| Formula | System | Functional | Remark | Result |
|---|---|---|---|---|
| O interstitial near the amorphous Al$_2$O$_3$/amorphous InGaZn$_4$O$_7$ interface | 6.4 Å from interface 2 in a-InGaZn$_4$O$_7$, bonded to 3 In for q = 0 and to 3 In for q = -2 | HSE06 | one site in one model; its depth differs with its charge; this method missed its lab check | 17O isotropic hyperfine interaction at the main spin-bearing atom, charge state -1 -53.7 MHz |
| O_i at the a-SiO$_2$/a-InGaZnO$_4$ interface (model no. 2) | 4.0 Å from interface 2 in the amorphous InGaZnO$_4$ layer, with 2 In and 1 Zn nearest neighbors at charge +2 versus 2 In and 1 Zn at charge -2 | HSE06 | one site in one model; the defect moves or rebonds away from this site; this method missed its lab check | 17O isotropic hyperfine interaction at the main spin-bearing atom, charge state +1 -54.9 MHz |
| O_i near the o-Hf$_{0.5}$Zr$_{0.5}$O$_2$(100)/a-SiO$_2$ interface | z = 1.0 Å into a-SiO$_2$ (z = 0 at interface 2), nearest bonded atoms 1 O at q = +2, 1 Hf and 1 Si at q = -2 | HSE06 | one site in one model; the defect moves or rebonds away from this site; its depth differs with its charge; this method missed its lab check | 17O isotropic hyperfine interaction at the main spin-bearing atom, charge state -1 -73.3 MHz |
| C on Si's site near the interface of SiO2 on the polar faces of 4H-SiC | 2.3 Å into the amorphous SiO2 from interface 2, the C face, (000-1), of 4H-SiC against SiO2, at a site bonded to 4 O | HSE06 | one site in one model; this method missed its lab check | 17O isotropic hyperfine interaction at the main spin-bearing atom, charge state +1 -39.4 MHz |
| Cl interstitial near the amorphous HfO$_2$/amorphous In$_3$GaZn$_2$O$_8$ interface | 0.3 Å deep in a-In$_3$GaZn$_2$O$_8$ from interface 2, 1 O + 1 Zn bonded in charge state +1, 2 Hf + 1 Zn bonded in charge state -1 | HSE06 | one site in one model; this method missed its lab check | 17O isotropic hyperfine interaction at the main spin-bearing atom, charge state 0 -55.4 MHz |
| Ga vacancy plus added H near the amorphous HfO$_2$/amorphous InGaZnO$_4$ interface | 1.0 Å from interface 1 on the amorphous InGaZnO$_4$ side | HSE06 | one site in one model; its depth differs with its charge; this method missed its lab check | 17O isotropic hyperfine interaction at the main spin-bearing atom, charge state +1 -45.9 MHz |
| interstitial O near the interface of monoclinic HfO2(001) on amorphous SiO2 | 2.2 Å into the monoclinic HfO2 from interface 1, bonded to 2 Hf + 1 O at charge +2, bonded to 2 Hf + 1 Si at charge -2 | HSE06 | one site in one model; the defect moves or rebonds away from this site; its depth differs with its charge; this method missed its lab check | 17O isotropic hyperfine interaction at the main spin-bearing atom, charge state -1 -59.7 MHz |
| substitutional zinc (Zn_Al) near the interface in an amorphous Al$_2$O$_3$-on-InGaZnO$_4$ stack, both layers amorphous | 4-coordinated site (all O) in amorphous Al$_2$O$_3$, 0.4 Å away from interface 2 | HSE06 | one site in one model; this method missed its lab check | 17O isotropic hyperfine interaction at the main spin-bearing atom, charge state 0 -78.7 MHz |
| O interstitial near the amorphous HfO$_2$/amorphous InGa$_3$Zn$_2$O$_8$ interface | z = 0.7 Å into a-HfO$_2$ (z = 0 at interface 1), nearest bonded atoms 1 O at q = +2, 2 Hf and 2 Zn at q = -2 | HSE06 | one site in one model; this method missed its lab check | 17O isotropic hyperfine interaction at the main spin-bearing atom, charge state +2 -44.3 MHz |